Calculated properties

| Compound | Symmetry | Theory | ħω_p [eV] | Fermi velocity v_F (rms) [×10⁵ m/s] | Product of electrical resistivity ρ and carrier mean free path λ [×10⁻¹⁶ Ω m²] | Minimum plasma energy ħω_p [eV] | Largest intraband plasma frequency [eV] | ρ × λ (best axis) [×10⁻¹⁶ Ω m²] |
|---|---|---|---|---|---|---|---|---|
| tetragonal WPd4Pt4 | No. 139 | r²SCAN | 4.82 | 3.75 | 9.47 | 4.40 | 5.01 | 8.94 |